Simulation summary

r2SCAN predicts that ScCo₃Zn₉ (space group C2/m, No. 12) has a spontaneous magnetization of 0.27 T and a spin polarization of the density of states at the Fermi level of -7 %. r2SCAN gives BaSr₄Al₉ (space group R3̄m, No. 166) an ε″ (interband, 3 eV) of 14 and an ε″ (interband, 5 eV) of 4.6.